First-principles data

According to PBEsol ΔSCF on r2SCAN geometries, Li(i)–La(Hf) in m-hafnium oxide (charge 0, atom: Li with 4 O at 1.82 to 1.99 Å and 4 Hf at 2.50 to 2.82 Å, part of the defect) (remark: such values missed their lab check, which had only other elements) has a core-level Li 1s binding-energy shift (relative to Li on Hf's site at charge -3) of 0.69 eV.
According to HSE06 ΔSCF on r2SCAN geometries, S(O)–Li(Ga) in beta-gallium oxide (charge 0, on the Ga site with 4 O at 1.84 to 1.87 Å and the O site with 3 Ga at 1.84 to 1.94 Å, atom: Li with 4 O at 1.81 to 2.34 Å, 1 S at 2.52 Å and 1 Ga at 2.58 Å, part of the defect) (remark: such values missed their lab check, which had only other elements) has a core-level Li 1s binding-energy shift (relative to Li on Ga's site at charge -2) of 0.92 eV.